r²SCAN gives Hf5NbC6 (C2/m) (+2% biaxial strain in the (001) plane) a unit-cell edge length a of 17.25 Å, a unit-cell parameter b of 3.321 Å, a c-axis lattice parameter of 5.604 Å, a ρ of 11.63 g/cm³, an average nearest-neighbor distance of 2.312 Å and a shortest C–neighbor distance in the first coordination shell of 2.290 Å.

GGA-PBEsol predicts that GeSnSi4N8 (No. 1) (+1.2% uniaxial strain along [100]) has a unit-cell edge length a of 5.844 Å, a unit-cell parameter b of 5.800 Å, a c-axis lattice parameter of 5.801 Å, a ρ of 4.568 g/cm³, an average nearest-neighbor distance of 1.766 Å and a shortest Si–neighbor distance in the first coordination shell of 1.701 Å.

rev-vdW-DF2 predicts that MnPTe3 (No. 12) has a unit-cell edge length a of 7.322 Å, a unit-cell parameter b of 11.15 Å, a c-axis lattice parameter of 6.861 Å, a ρ of 5.938 g/cm³, an average nearest-neighbor distance of 2.493 Å and a lattice angle β of the conventional cell of 110.6 deg.

PBE+U gives AuFeF4 (No. 140) a unit-cell edge length a of 4.919 Å and a c-axis lattice parameter of 12.43 Å.